Simulation summary

* process C2H5Br(g) + e⁻ → CH2BrCH2(g) + H⁺(g) + 2e⁻, parent molecule: bromoethane: CCSD(T)//ωB97X-D3(BJ) thermodynamic threshold (T = 0 K) 17.83 eV
* the gas-phase dissociative electron attachment e⁻ + WOF4(NHMe2) → WOF3(NHMe2) + F⁻: r2SCAN-D4//ωB97X-D3(BJ) (remark: not checked against measurements) thermodynamic threshold (T = 0 K) 1.98 eV
* process GaH(OH2)(g) + e⁻ → Ga(OH2)(g) + H⁺(g) + 2e⁻: B2GP-PLYP-D3(BJ)//ωB97X-D3(BJ) (remark: not checked against measurements) thermodynamic threshold (T = 0 K) 16.36 eV
* gas-phase electron-impact dissociative ionization e + MoHCl → MoH⁺ + Cl + 2e: r2SCAN-D4//ωB97X-D3(BJ) (remark: not checked against measurements) thermodynamic threshold (T = 0 K) 11.82 eV
* gas-phase ion-pair formation e⁻ + GeMe(OMe)2 → GeMe(OMe)⁺ + OCH3⁻ + e⁻: B2GP-PLYP-D3(BJ)//ωB97X-D3(BJ) (remark: not checked against measurements) thermodynamic threshold (T = 0 K) 8.86 eV
* the gas-phase dissociative ionization e⁻ + BH(OEt) → B(OEt) + H⁺ + 2 e⁻: PBE0-D3(BJ)//ωB97X-D3(BJ) (remark: not checked against measurements) thermodynamic threshold (T = 0 K) 16.15 eV
* electron-induced dipolar dissociation of gaseous Mo(NH2)4 into Mo(NH2)3⁺ and NH2⁻: ωB97M-V//ωB97X-D3(BJ) (remark: not checked against measurements) thermodynamic threshold (T = 0 K) 9.08 eV
* the gas-phase dissociative ionization e⁻ + Pt(C2H4)(CO)2 → Pt(CO)2 + C2H4⁺ + 2 e⁻: ωB97M-V//ωB97X-D3(BJ) (remark: not checked against measurements) thermodynamic threshold (T = 0 K) 11.36 eV
* gas-phase dissociative electron attachment e⁻ + ZnCpMe → ZnCp + CH3⁻: ωB97M-V//ωB97X-D3(BJ) (remark: not checked against measurements) thermodynamic threshold (T = 0 K) 3.04 eV
* reaction NiClBr(g) + e⁻ → NiBr⁺(g) + Cl⁻(g) + e⁻: CCSD(T)//ωB97X-D3(BJ) (remark: not checked against measurements; a ground state's spin is unsure) thermodynamic threshold (T = 0 K) 9.30 eV
* the gas-phase dissociative electron attachment e⁻ + InCpMe2 → InCpMe + CH3⁻: ωB97M-V//ωB97X-D3(BJ) (remark: not checked against measurements) thermodynamic threshold (T = 0 K) 2.50 eV
* gas-phase dissociative ionization e⁻ + aniline → C6H6N (SMILES [NH]c1ccccc1) + H⁺ + 2 e⁻: r2SCAN-D4//ωB97X-D3(BJ) thermodynamic threshold (T = 0 K) 17.31 eV
* dissociative (e,2e) ionization of gas-phase FeCl2(CO)4 to CO⁺ and neutral FeCl2(CO)3: ωB97M-V//ωB97X-D3(BJ) (remark: not checked against measurements; a ground state's spin is unsure) thermodynamic threshold (T = 0 K) 14.69 eV
* gas-phase ion-pair formation e⁻ + SeHPh → SePh⁺ + H⁻ + e⁻: ωB97M-V//ωB97X-D3(BJ) (remark: not checked against measurements) thermodynamic threshold (T = 0 K) 10.49 eV
* CF3C(CF2)CH2⁺ + F + 2e⁻ channel in electron ionization of gas-phase (CF3)2C=CH2, parent molecule: hexafluoroisobutene: B2GP-PLYP-D3(BJ)//ωB97X-D3(BJ) (remark: this method's mean absolute error is over its lab check's limit) thermodynamic threshold (T = 0 K) 12.88 eV
* the gas-phase dissociative ionization e⁻ + S2 → S⁺ + S + 2 e⁻, parent molecule: disulfur: ωB97M-V//ωB97X-D3(BJ) (remark: not checked against measurements) thermodynamic threshold (T = 0 K) 14.87 eV
* gas-phase dissociative electron attachment e⁻ + HfCl(NMe2)2 → Hf(NMe2)2⁻ + Cl: PBE0-D3(BJ)//ωB97X-D3(BJ) (remark: not checked against measurements) thermodynamic threshold (T = 0 K) 5.22 eV
* gas-phase ion-pair formation e⁻ + Ru(chd)(CO)2 → Ru(chd)(CO)⁻ + CO⁺ + e⁻, chd: 1,3-cyclohexadiene: ωB97M-V//ωB97X-D3(BJ) (remark: not checked against measurements) thermodynamic threshold (T = 0 K) 15.25 eV
* gas-phase dissociative ionization e⁻ + GaMe(NHMe) → GaMe + NHMe⁺ (rearranged) + 2 e⁻: ωB97M-V//ωB97X-D3(BJ) (remark: not checked against measurements) thermodynamic threshold (T = 0 K) 7.68 eV
* the gas-phase dissociative ionization e⁻ + Mo(CO)5(OH2) → Mo(CO)5⁺ + H2O + 2 e⁻: r2SCAN-D4//ωB97X-D3(BJ) (remark: not checked against measurements) thermodynamic threshold (T = 0 K) 9.31 eV
* gas-phase ion-pair formation e⁻ + AlCl3(SMe2) → AlCl3⁻ + Me2S⁺ + e⁻: r2SCAN-D4//ωB97X-D3(BJ) (remark: not checked against measurements) thermodynamic threshold (T = 0 K) 8.21 eV
* gas-phase ion-pair formation e⁻ + BF3(thf) → BF2(thf)⁺ + F⁻ + e⁻, thf: tetrahydrofuran: r2SCAN-D4//ωB97X-D3(BJ) (remark: not checked against measurements) thermodynamic threshold (T = 0 K) 8.70 eV
* the gas-phase dissociative ionization e⁻ + nHexNH2 → NH2CH2CH2CH2CH2 + C2H5⁺ + 2 e⁻, parent molecule: hexylamine: ωB97M-V//ωB97X-D3(BJ) thermodynamic threshold (T = 0 K) 11.72 eV
* electron-induced dipolar dissociation of gaseous WO2(OH) into WO2⁺ and OH⁻: B2GP-PLYP-D3(BJ)//ωB97X-D3(BJ) (remark: not checked against measurements) thermodynamic threshold (T = 0 K) 12.18 eV
* the gas-phase dissociative electron attachment e⁻ + Te(tBu)F → TeF⁻ + tBu: CCSD(T)//ωB97X-D3(BJ) (remark: not checked against measurements) thermodynamic threshold (T = 0 K) 0.04 eV
* the gas-phase ion-pair formation e⁻ + WSCl4 → WCl4⁺ + S⁻ + e⁻: ωB97M-V//ωB97X-D3(BJ) (remark: not checked against measurements; unsure, as CCSD(T) disagrees) thermodynamic threshold (T = 0 K) 9.84 eV
* the gas-phase dissociative ionization e⁻ + TaO2Cl → TaOCl⁺ + O + 2 e⁻: CCSD(T)//ωB97X-D3(BJ) (remark: not checked against measurements) thermodynamic threshold (T = 0 K) 14.89 eV
* gas-phase dissociative ionization e⁻ + MnCp(NH2) → Mn(NH2) + Cp⁺ + 2 e⁻: ωB97M-V//ωB97X-D3(BJ) (remark: not checked against measurements; a ground state's spin is unsure) thermodynamic threshold (T = 0 K) 11.80 eV
* the gas-phase dissociative electron attachment e⁻ + SnH3Ph → SnH2Ph⁻ + H: B2GP-PLYP-D3(BJ)//ωB97X-D3(BJ) (remark: not checked against measurements) thermodynamic threshold (T = 0 K) 1.13 eV
* electron-attachment-induced fragmentation of vapor-phase NiOBr into NiO⁻ and neutral Br: ωB97M-V//ωB97X-D3(BJ) (remark: not checked against measurements; a ground state's spin is unsure) thermodynamic threshold (T = 0 K) 1.56 eV
* I⁺ production in the gas phase through e⁻ + IBr → I⁺ + Br + 2e⁻: CCSD(T)//ωB97X-D3(BJ) (remark: not checked against measurements) thermodynamic threshold (T = 0 K) 11.93 eV
* gas-phase dissociative ionization e⁻ + V(NMe2)2 → V(NMe2)⁺ + NMe2 + 2 e⁻: ωB97M-V//ωB97X-D3(BJ) (remark: not checked against measurements) thermodynamic threshold (T = 0 K) 9.24 eV